Simulation summary

When the (110) surface plane of germanium-I (H-terminated 6.0 Å slab) is calculated with SCAN (remark: doubtful: it includes the strain energy of another functional's geometry), the surface energy γ relative to the bulk crystal and gas-phase H<sub>2</sub> is 0.380 J m-2.

When the (100) surface plane of SiGe (Pmma) (H-terminated 7.9 Å slab) is calculated with DFT-PBE (remark: doubtful: it includes the strain energy of another functional's geometry), the surface energy γ relative to the bulk crystal and gas-phase H<sub>2</sub> is 0.191 J m-2.